Crystal, Functional, Remark, Result
Ru–ring bond cleavage in Ru(cyclo[CCHCHCHCH])(C2H5)(CO)2* on Ru(0001) to give adsorbed Ru(C2H5)(CO)2 and adsorbed cyclo[CCHCHCHCH], harmonic transition-state theory on RPBE//rev-vdW-DF2, a ligand is bound by another atom than usual, log10 of the forward rate constant in s⁻¹ (200 °C) 1.2; log10 of the forward rate constant in s⁻¹ (300 °C) 3.3; log10 of the forward rate constant in s⁻¹ (400 °C) 4.7
MoN* → Mo* + N* on Mo(111), harmonic transition-state theory on rev-vdW-DF2, this method missed its lab check on barriers, "log10 of the forward rate constant in s⁻¹ (200 °C) 4.6; log10 of the forward rate constant in s⁻¹ (300 °C) 6.0; log10 of the forward rate constant in s⁻¹ (400 °C) 7.1; log10 of the backward rate constant in s⁻¹ (300 °C, per site at unit coverages) 3.2"